First-principles data

At the r2SCAN + T-matrix and Boltzmann transport level, Co on Si's site in 3C-SiC in F-43m (charge +1, no free-carrier scattering, 1e20 defects/cm³, 300 K, relaxation-time approximation) (remark: this method missed its lab check on dopants that give free carriers; the defect's scattering is probably a little low; may not be converged in the phonon mesh) shows a phonon frequency at 50% cumulative lattice thermal conductivity of 3.0 THz and a MFP at the 50% point of the phonon thermal conductivity accumulation function of 1100 nm.